Calculated properties

| crystal | system | functional | remark | areal density of O(film)–Ni(electrode) contacts [per nm²] | shortest O(film)–Ni(electrode) distance [Å] | average O(film)–Ni(electrode) contact distance [Å] | areal density of Zn(film)–Ni(electrode) contacts [per nm²] | shortest Zn(film)–Ni(electrode) distance [Å] | average Zn(film)–Ni(electrode) contact distance [Å] |
|---|---|---|---|---|---|---|---|---|---|
| wurtzite ZnO(0001) film sandwiched between two Ni(111) electrodes under short-circuit boundary conditions | 8 cation planes thick, fcc Ni strained to fit the film, abrupt single-domain model, at the interface that the polarization points away from | r2SCAN+rVV10 | not checked against measurements | 11.1 | 1.99 | 2.04 | 13.9 | 2.70 | 2.80 |